DFT results

With PBEsol, we obtain for triclinic ZrTaW₂C₄ (space group P1̄) a density of states within about 0.4 eV of the Fermi level of 0.262 states/eV per atom.
Calculations on orthorhombic Zr₃Ti₂C₄N (space group Imm2) with optB86b-vdW yield a density of states within about 0.4 eV of the Fermi level of 0.204 states/eV per atom.
With PBEsol, we obtain for a neutral Cu-site vacancy (V_Cu) (site 2 of 3) in rhombohedral ZrCu₉In₂ (space group R3̄m) (calculated in a cell of 36 atoms) a density of states within about 0.4 eV of the Fermi level of 0.475 states/eV per atom.
Calculations on trigonal In₂AlAs₃ (space group P3̄m1) with LDA (remark: doubtful) yield a density of states within about 0.4 eV of the Fermi level of 0.458 states/eV per atom.
With r²SCAN, we obtain for a neutral In-on-Mg antisite defect (In_Mg) in monoclinic SrMg₄In₈ (space group C2/m) (calculated in a cell of 26 atoms) a density of states within about 0.4 eV of the Fermi level of 0.402 states/eV per atom.
With HSE06, we obtain for monoclinic Ni₆Cu₄AlGa (space group C2/m) a density of states within about 0.4 eV of the Fermi level of 0.268 states/eV per atom.
With r²SCAN, we obtain for La2PdNi3Ga4 (space group P-4m2) a density of states within about 0.4 eV of the Fermi level of 0.717 states/eV per atom.
Calculations on a neutral Se-on-Hf antisite defect (Se_Hf) in trigonal HfPtSe₂Te₂ (space group P3̄m1) (calculated in a cell of 24 atoms) with rVV10 (remark: doubtful) yield a density of states within about 0.4 eV of the Fermi level of 0.264 states/eV per atom.